Computed values

a free-standing (101) film of 8 cation layers cut from tetragonal (P42/nmc) ZrO2 (indexed on a 3.6 × 3.6 × 5.2 Å cell, with 4 H2O taken up on each face per 45 Å² cell) was studied in r2SCAN+rVV10 (remark: not checked against measurements), where its diagonal component of the surface stress tensor along the 7.19 Å cell edge (tension positive) equals -1.22 N/m, its surface stress perpendicular to the 7.19 Å cell edge (tensile positive) equals 1.20 N/m and its shear surface stress abs(f_12) (axis 1 along the 7.19 Å lattice vector) equals 0.00 N/m.